Simulation summary

DFT (r2SCAN) run on orthorhombic ordered W0.5Mo0.5O3 (space group #74), -1.5% (001) biaxial strain finished: cell length a = 7.374 angstrom, cell length b = 7.375 angstrom, unit cell dimension c = 8.198 angstrom, ρ_calc = 5.598 g/cm3, average nearest-neighbour interatomic distance = 1.799 angstrom, shortest W–X distance (X in the first shell) = 1.733 angstrom
PBE+U run on monoclinic Ba2CoGaF9 (space group #4) finished: cell length a = 5.768 angstrom, cell length b = 7.544 angstrom, unit cell dimension c = 9.065 angstrom, cell angle beta (conventional cell) = 91.60 deg